{"formula": "In4As3Sb", "sg": "Amm2", "xc": "PET-MAD-S 1.6 (machine-learned potential)", "ΔE_f [eV per atom]": -0.32}